* BiOI(001)/MgIn2S4(100) heterostructure: r2SCAN+rVV10 with HSE06 band edges VBM of BiOI relative to MgIn2S4 0.51 eV
* Pnma BaCu2Se2(001) on P4mm PbTiO3(100): r2SCAN+rVV10 with HSE06 band edges VBM of BaCu2Se2 relative to PbTiO3 2.33 eV, CBM of BaCu2Se2 relative to PbTiO3 1.16 eV
* Ru(0001) on MoB(110): r2SCAN+rVV10 ideal work of separation (W_sep) 4.57 J/m2, adhesion work (no more than twice the surface energy of the metal) 4.57 J/m2, Young–Dupré contact angle 66 degrees, interfacial distance 1.71 angstrom
* 3C-SiC(100) with a ScAs overlayer: r2SCAN with HSE06 band edges (remark: this method failed its lab check) electron injection barrier 0.58 eV, hole injection barrier 1.65 eV
* PtAs2(110) on ScAlN2(010) [wurtzite (10-10)]: r2SCAN+rVV10 separation work 1.72 J/m2, shortest interatomic distance across the interface 1.84 angstrom, interface dipole (ID) 2.78 eV
* Ag(111) on Sr-ended SrHfO3(010) (orthorhombic perovskite structure): r2SCAN+rVV10 interfacial distance 2.69 angstrom
* film of Ir(110) on TmNiSb(110): r2SCAN+rVV10 with HSE06 band edges (remark: this method failed a lab check: a barrier's change between two metals on one substrate; 4f levels left out) electron injection barrier 0.22 eV, hole injection barrier 0.16 eV
* CaSnO3/SrHfO3 heterostructure grown on KTaO3(001): a dielectric-dependent hybrid + spin-orbit coupling (remark: this method failed a lab check: barrier for electrons) CBM of SrHfO3 relative to CaSnO3 1.793 eV
* cubic CdS(110)/Y2O3(110) heterostructure: r2SCAN+rVV10 with HSE06 band edges VBM of CdS relative to Y2O3 1.11 eV, CBM of CdS relative to Y2O3 -2.46 eV
* film of Ti3AlC(100) on BaWO4(001): r2SCAN+rVV10 with HSE06 band edges (remark: this method failed a lab check: a barrier's change between two metals on one substrate) electron injection barrier 0.93 eV, hole injection barrier 5.29 eV
* Al0.125Ga0.875As0.8125Sb0.1875/Cd0.0625Mg0.9375S0.6875Se0.3125 heterostructure grown on Ge(110): HSE06 + spin-orbit coupling VBM of Al0.125Ga0.875As0.8125Sb0.1875 relative to Cd0.0625Mg0.9375S0.6875Se0.3125 2.422 eV, calculated band gap Eg of Al0.125Ga0.875As0.8125Sb0.1875 1.212 eV, calculated band gap Eg of Cd0.0625Mg0.9375S0.6875Se0.3125 3.805 eV
* film of bcc W(110) on BP(110): r2SCAN+rVV10 with HSE06 band edges (remark: this method failed a lab check: a barrier's change between two metals on one substrate) electron injection barrier 0.85 eV, hole injection barrier 1.10 eV